At the r²SCAN level, rhombohedral Zn(NO3)2 in R-3, rhombohedral shows a static dielectric constant ε0 of 7.5.
According to r2SCAN+rVV10, monoclinic Sr5CaTe6 in C2/m, monoclinic (remark: without LO-TO splitting) has a highest-frequency Γ mode without LO–TO splitting of 169 cm-1.
At the r²SCAN level, monoclinic CaGeSiO5 in C2/c, monoclinic shows a one-dimensional rms displacement of Ca atoms at 0 K of 0.049 angstrom, a one-dimensional rms displacement of Ge atoms at 0 K of 0.033 angstrom, a one-dimensional rms displacement of Si atoms at 0 K of 0.038 angstrom and a one-dimensional rms displacement of O atoms at 0 K of 0.053 angstrom.
At the r²SCAN level, Na4TlIn3O8 in R-3m shows an average on-site force constant of Na of 58 N/m, an average on-site force constant of Tl of 244 N/m, an average on-site force constant of In of 254 N/m and an average on-site force constant of O of 145 N/m.
According to r²SCAN, hexagonal MoRu3 in P-6m2, hexagonal has a ∂Pa/∂T at constant strain at room temperature of 6.3 MPa/K, a temperature derivative of thermal pressure in the b direction at room temperature of 6.3 MPa/K and a c-axis thermal pressure coefficient at room temperature of 7.5 MPa/K.
At the r²SCAN level, orthorhombic RbHfF5 in Cmce, orthorhombic shows a static dielectric constant ε0 of 8.2.
According to r2SCAN+rVV10, orthorhombic ordered Hg0.5Zn0.5Se in Pna21, orthorhombic (calculated at 300 K) has a median phonon MFP for thermal transport of 13 nm, a median heat-carrier speed of 1.4 km s⁻¹ and a median phonon scattering time for heat-carrying modes of 8.1 ps.
According to r2SCAN and r2SCAN+rVV10, Hg3Te2Br2 in I213 has a static dielectric constant ε0 of 18.4.
According to r2SCAN with spin–orbit coupling, holes in YWN3 in Ama2 has an absolute Seebeck coefficient S(T = 900 K) at doping level N = 1e+18 cm⁻³ of 784 μV K⁻¹, an absolute Seebeck coefficient S(T = 900 K) at doping level N = 1e+19 cm⁻³ of 585 μV K⁻¹, an absolute Seebeck coefficient S(T = 900 K) at doping level N = 1e+20 cm⁻³ of 387 μV K⁻¹ and an absolute Seebeck coefficient S(T = 900 K) at doping level N = 1e+21 cm⁻³ of 188 μV K⁻¹.
According to r2SCAN with spin–orbit coupling, conduction electrons in monoclinic Bi3O4Cl in C2/c, monoclinic has an absolute Seebeck coefficient S(T = 600 K) at doping level N = 1e+18 cm⁻³ of -556 μV K⁻¹, an absolute Seebeck coefficient S(T = 600 K) at doping level N = 1e+19 cm⁻³ of -360 μV K⁻¹, an absolute Seebeck coefficient S(T = 600 K) at doping level N = 1e+20 cm⁻³ of -180 μV K⁻¹ and an absolute Seebeck coefficient S(T = 600 K) at doping level N = 1e+21 cm⁻³ of -60 μV K⁻¹.
According to HSE06 with spin–orbit coupling, monoclinic Ba2Bi2O2Se3 in C2/m, monoclinic has a thermoelectric power of the undoped crystal at 900 K of 14 μV K⁻¹.
According to r²SCAN, BaWO4-II (calculated at 600 K) has a phonon frequency below which 50% of the heat is carried of 44 cm-1 and a phonon frequency below which 90% of the heat is carried of 379 cm-1.
At the r2SCAN+rVV10 level, hexagonal ordered MoTe1.5Se0.5 in P-6m2, hexagonal (calculated at 300 K) shows a median phonon MFP for thermal transport of 100 nm, a median heat-carrier speed of 2.4 km s⁻¹ and a median phonon scattering time for heat-carrying modes of 39 ps.
According to r2SCAN with spin–orbit coupling, electrons in pyrite-type NiAs2 in Pa-3 (remark: The undoped crystal's own electrons and holes change the coefficient by 10 μV/K or more up to 10²¹ per cm³ at 300 K, up to 10²¹ at 600 K and up to 10²¹ at 900 K, and the second set's often at heavier doping and lower temperature too. Those values, of which some even have their sign reversed, hang on the overlap, and on giving electrons and holes the same relaxation time. r2SCAN can close a real gap. HSE06 gives these bands no gap) has an absolute Seebeck coefficient S(T = 300 K) at doping level N = 1e+18 cm⁻³ of 28 μV K⁻¹, an absolute Seebeck coefficient S(T = 300 K) at doping level N = 1e+19 cm⁻³ of 28 μV K⁻¹, an absolute Seebeck coefficient S(T = 300 K) at doping level N = 1e+20 cm⁻³ of 27 μV K⁻¹ and an absolute Seebeck coefficient S(T = 300 K) at doping level N = 1e+21 cm⁻³ of 8 μV K⁻¹.
At the r2SCAN+rVV10 level, cubic Dy2CdTe4 in Fd-3m, cubic (calculated at 300 K) shows a median phonon MFP for thermal transport of 97 nm, a median heat-carrier speed of 1.4 km s⁻¹ and a median phonon scattering time for heat-carrying modes of 61 ps.
According to r2SCAN+rVV10, monoclinic Sr2ZnBiP in P21/m, monoclinic has a heat capacity per unit mass at constant volume and 298 K of 0.248 J/(g K).